r2SCAN meta-GGA run on cubic ZrIrSb (F-43m, #216) finished: nearest neighbours (Ir–Sb) = 2.74 Å, nearest neighbours (Zr–Ir) = 2.74 Å
r2SCAN+rVV10 run on triclinic C16H15AgN4O3S (P-1, #2) finished: gap slope with pressure = -148 meV/GPa, computed gap slope with log volume = 1.58 eV, computed least direct gap slope with log volume = 1.49 eV, hydrostatic bulk modulus = 10.7 GPa
r2SCAN meta-GGA run on hexagonal SrGaAsO (P6_3mc, #186) finished: bulk over shear modulus = 1.70, longitudinal sound speed = 4.84 km/s, transverse sound speed = 2.78 km/s, mean sound speed = 3.09 km/s, Debye temperature = 335 K, minimum lattice thermal conductivity = 0.77 W/(m K)
r2SCAN+rVV10 run on monoclinic Li(N2H4)(BH4) (Cc, #9) finished: energy above hull = 166 meV/atom, cohesive energy = 3.30 eV/atom, density = 0.96 g/cm³
r2SCAN+rVV10 run on trigonal Pu2H2IBr3 (P3m1, #156) finished: field gradient Vzz (I) = 10.1 ×10²¹ V/m², field gradient's asymmetry (I) = 0.28, quadrupole coupling size (I) = 168 MHz, highest NQR line (I) = 49.8 MHz
r2SCAN meta-GGA run on cubic Ni7Ir (Fm-3m, #225) finished: field gradient Vzz (Ir) = 0.00 ×10²¹ V/m²
r2SCAN+U+rVV10 run on monoclinic KYFeCl6 (C2, #5) finished: electron mass (along b) = 6.4 m_e, electron mass (at 4° from a) = 7.3 m_e, electron mass (at 4° from the normal to the ab plane) = 25 m_e
r2SCAN+U run on RbCoAsF6 (P1) finished: formation energy = -2.40 eV/atom
r2SCAN meta-GGA run on orthorhombic Sc4C2S (Cmcm, #63) finished: states at the Fermi level per eV per atom of its element (Sc 3d) = 0.55, states at the Fermi level per eV per atom of its element (C 2p) = 0.047, states at the Fermi level per eV per atom of its element (S 3p) = 0.017
HSE06 hybrid DFT run on K3AgTe4 (Immm) finished: computed band gap = 0.00 eV
r2SCAN+U run on cubic V2Si2O7 (Fd-3m, #227) finished: shear modulus = 175 GPa, Young's modulus = 436 GPa, Poisson ratio = 0.24, density = 4.72 g/cm³, hydrostatic bulk modulus = 282 GPa, universal anisotropy index = 0.16
r2SCAN meta-GGA run on SrSnB2S6 (R-3) finished: elastic constant (C15) = -8.0 GPa